{"formula": "gaseous B(SiMe3)Cl2⁺", "case": "doublet, cation of: dichloro(trimethylsilyl)borane", "xc": "ωB97X-D3(BJ)", "distance between the boron and silicon atoms [Å]": 2.370, "B(center)–Cl(ligand) distance [Å]": 1.681, "Cl–B–Cl valence angle [degrees]": 136, "Cl–B–Si valence angle [degrees]": 112}